Q: What does TPSS give for HfO2 in P42/nmc (remark: doubtful: it includes the strain energy of another functional's geometry)?
A: The relative energy vs. the Pca21 polymorph is 26.20 meV/atom.